Computed values

Compound  Space group  Case  Method  Volume [Å³/atom]
NbSSe  R3m, no. 160  biaxial ε_∥ = +1.6%, (0001) plane  GFN1-xTB (tight binding)  17
Sn2NiCo  Pmma, no. 51  -  SevenNet-0 (machine-learned potential)  17